First-principles data

crystal & space group & case & functional & remark & result \\
\hline
substitutional F on the Se site in freestanding 1T-HfSe$_2$ monolayer & - & - & r2SCAN+rVV10 & - & thermodynamically stable charge state with the Fermi level at mid-gap 1 e \\
bare Co(0001) & - & reaction Hf(NMe2)4 → C8H23HfN4* + H* (by C-H scission; Hf(NMe2)4 = tetrakis(dimethylamido)hafnium) at a full inhibitor layer of acetylacetone (enol) (bound by Hacac → C5H7O2* + ½ H2; 2.7 per nm²), 1.47 nm² cell & rev-vdW-DF2//r2SCAN+rVV10 & not checked against measurements; from a constrained structure, not a true saddle; the inhibitors move aside, over an unknown barrier & E$_{TS}$ relative to the separated reactants 1.09 eV; activation energy E$_a$ referenced to the adsorbed state 1.71 eV \\
Sc in place of Hf at the 180° domain wall on (100) in polar orthorhombic (Pca21) Hf0.5Zr0.5O2 & - & with the tetragonal pattern reversed and the polar layers in register, cations ordered in planes that alternate along c, charge -1, defect at (0, 0, 0) of the non-polar parent's cell, one defect per 51 Å² of wall, wall moving with oxygen crossing the cation plane & PBEsol on r2SCAN+rVV10 geometries & not checked against measurements & clean-wall barrier for an equal wall area 0.116 eV \\
HfSiO4 & I41/amd & vacancy of Si next to interstitial H, charge -3, atom: O with 2 Hf at 1.92 to 2.01 Å, 1.7 Å from the defect & PBEsol ΔSCF on r2SCAN geometries & such values missed their lab check & O 1s core-level binding energy shift from the defect-free crystal -3.09 eV \\
reaction MoHF$_2$(g) + e⁻ → MoF$_2$(g) + H⁻(g) & - & - & B2GP-PLYP-D3(BJ)//ωB97X-D3(BJ) & not checked against measurements & 0 K thermochemical threshold energy 2.11 eV \\
180° DW on (010) in o-ZrO$_2$ (Pca21) & - & tetragonal mode not reversed, polar layers shifted ½ cell, strain ⊥ P: -3% along a, 0% along b & LDA on r2SCAN+rVV10 geometries & not checked against measurements & σ$_{DW}$ 156.1 mJ/m²; energy barrier for collective wall migration by one step (O remains in its cation tetrahedron) 9.8 mJ/m² \\
dipolar dissociation (DD) channel e⁻ + CHF$_2$CF$_2$CH$_2$F → H⁻ + [CHF$_2$CF$_2$CHF]⁺ + e⁻ (gas phase) & - & parent molecule: 1,1,2,2,3-pentafluoropropane & CCSD(T)//ωB97X-D3(BJ) & not checked against measurements & 0 K thermochemical threshold energy 12.85 eV \\
α-cristobalite SiO$_2$(101) surface with 2.4 OSi(CH3)3 and 2.4 OH groups per nm² & - & surface Si atom (bonded to O and 2 C, and to O of the adsorbate; 1.3 Å below the adsorbate-free surface's top heavy atom) beside reacted HCOOH (turned into C2H5O2 (with CH3 from the slab, on Si)), at a coverage of 0.61/nm² & HSE06 ΔSCF on r2SCAN+rVV10 geometries & its lab check passed, but had no case like this; one of several forms of this termination; other products may be lower & BE(Si 2p3/2) relative to E$_{vac}$ of the surface prior to adsorption (single-line experimental calibration) 106.57 eV; E$_B$(Si 2p3/2) − E$_B$(substrate Si 2p3/2) -1.29 eV \\
asymmetric coincidence-site-lattice GB in bcc Mo, Σ = 75, 52.2°, (3 $\bar{4}$ 0)/(2 $\bar{1}$1 10), with O interstitial & - & stability rank 104 (of 142 sites, from the most stable down) by ML interatomic potential, 0.67 solute atoms per nm² of area & LAK + Landauer transport & the same calculation in r2SCAN missed its lab check on pure metals' clean boundaries & additional specific resistance due to the solute 0.057 fΩ m²; resistance-area product 1.06 fΩ m²; average probability that an electron coming from the (3 $\bar{4}$ 0) grain is reflected 54.9 %; average probability that an electron coming from the (2 $\bar{1}$1 10) grain is reflected 54.2 %; Landauer conductance per unit area 0.5166 ×10¹⁵ S/m² \\
gas-phase ion-pair formation e⁻ + Si(OH)(OtBu) → Si(OtBu)⁺ + OH⁻ + e⁻ & - & - & PBE0-D3(BJ)//ωB97X-D3(BJ) & not checked against measurements & 0 K thermochemical threshold energy 9.52 eV \\
amorphous In-Zn-O with In:Zn = 1:1 & - & In atom (neighbours O at 2.06, 2.10, 2.11, 2.14 and 2.17 Å; nearest metal Zn at 3.03 Å; 2.34 Å from the defect) at an O vacancy (charge +2; the missing O was bonded to 4 In; nearest metals In at 2.3 Å, In at 2.3 Å, In at 2.3 Å, In at 2.5 Å and In at 3.3 Å) & LAK on r2SCAN geometries & such values missed their lab check, which had only other elements; a learned potential made the glass; the structure isn't a minimum in HSE06; includes a lasting rearrangement of the glass & ¹¹⁵In NMR quadrupolar coupling parameter C_Q 208 MHz; asymmetry parameter of the nuclear quadrupole interaction 0.42 \\
the gas-phase ion-pair formation e⁻ + Ni(OAc)2 → Ni(OAc)⁺ + OAc⁻ + e⁻ & - & - & PBE0-D3(BJ)//ωB97X-D3(BJ) & not checked against measurements; a ground state's spin is unsure & 0 K thermochemical threshold energy 8.89 eV \\
HCOOH adsorbed on bare amorphous InGaZnO4 & - & coverage 0.86 per nm², reacted: split into CHO2 (on In and Zn) and H (on O), 1 O-H bond opened & r2SCAN+rVV10 & not checked against measurements; one small patch, and a learned potential made the glass; other products may be lower & reactive adsorption energy from the gas (negative if exothermic) -2.38 eV \\
clean GaN(10$\bar{1}$0) surface & - & etch step HCl(g) → Cl (on 1 Ga) + H (on 1 N) (HCl splitting its H-Cl bond, starting over Ga and N), 0.99 nm² surface cell & r2SCAN+rVV10 & charges from the smooth valence density & combined Bader charge of the atoms originally in the gas phase, with the products still adsorbed -0.18 e \\
HfCl4 adsorbed on bare NiAl(110) & - & coverage 1.08 per nm², intact & r2SCAN+rVV10 & this method missed its lab check & adsorption energy, negative when adsorption is favourable -1.55 eV \\
Ru(cymene) adsorbed on Ru(0001) & - & cymene: p-cymene & r2SCAN+rVV10//rev-vdW-DF2 & the same calculation in rev-vdW-DF2 missed its lab check & formation energy referenced to solid Ru and gas-phase CH$_4$ and H$_2$ 8.39 eV \\
gas-phase EI fragmentation RuH$_2$F$_2$ + e⁻ → [RuHF$_2$]⁺ + H + 2e⁻ & - & - & CCSD(T)//ωB97X-D3(BJ) & not checked against measurements & 0 K thermochemical threshold energy 13.06 eV \\
Ge-I & - & point defect Mg$_\text{Ge}$, in the q = -2 charge state & DFT (PBEsol) & the host's gap nearly or wholly closes in this functional; sensitive to a small gap between the defect's levels & onsite force constant Φ$_{ii}$ of the magnesium atom along any direction 7.9 eV/Å² \\
a Si dangling bond (backed by three O) near the interface of SiO2 on the polar faces of 4H-SiC & - & 4.6 Å into the amorphous SiO2 from interface 1, the Si face, (0001), of 4H-SiC against SiO2, total charge 0, reaction: Si-Cl + H2O → Si-OH + HCl & hybrid DFT (HSE06) & one path at one site in one model; the bonds that change differ from those named; an end point may not be fully relaxed; the path dips below its end; the products have a lower arrangement; not checked against measurements & final-state energy relative to the isolated neutral passivated site and gas-phase H$_2$O 0.06 eV \\
θ-CuGa$_2$ & - & - & r2SCAN + Boltzmann transport & this method missed its lab check & a-axis phonon-limited resistivity at 295 K 6.40 uOhm cm; electrical resistivity due to phonon scattering at 295 K, current along c 9.32 uOhm cm; phonon-limited electrical resistivity at 295 K, averaged over directions 7.15 uOhm cm \\
AuCu3-type LaSn$_3$ & - & relaxed using the r2SCAN functional & PBEsol + Boltzmann transport with a constant mean free path & not checked against measurements & three-axis average of the transverse orbital MR at a field-mean free path product of 100 T nm 2.7 %; three-axis average of the transverse orbital MR at a field-mean free path product of 1000 T nm 53 %; longitudinal orbital magnetoresistance Δρ/ρ at Bℓ = 100 T nm, averaged over three axes 1.7 %; longitudinal orbital magnetoresistance Δρ/ρ at Bℓ = 1000 T nm, averaged over three axes 25 % \\
O vacancy holding two H in amorphous In-Ga oxide (In:Ga = 1:5) & - & site average & HSE06 (relaxed in HSE06) & a learned potential made the glass; not checked against measurements; the RPA puts such levels lower in energy & E$_c$ − ε(0/2+) 0.00 eV; +2/0 defect level depth below the conduction band edge (positive = below E$_C$), after any hop to a lower-energy site in each charge state 0.02 eV \\
CO$_2$/Pt(111) & - & - & rev-vdW-DF2 & this method missed its lab check on binding energies & harmonic Gibbs free energy of adsorption at 10 Pa and 200 °C 0.77 eV; harmonic Gibbs free energy of adsorption at 10 Pa and 300 °C 0.96 eV; harmonic Gibbs free energy of adsorption at 10 Pa and 400 °C 1.15 eV \\
gas-phase reaction ZnMe(OSiH3) → Zn(OSiH3) + Me & - & - & r2SCAN-D4//PBE0-D3(BJ) & the same calculation in ωB97M-V missed its lab check & DH_298 (bond dissociation enthalpy) 301.6 kJ mol⁻¹ \\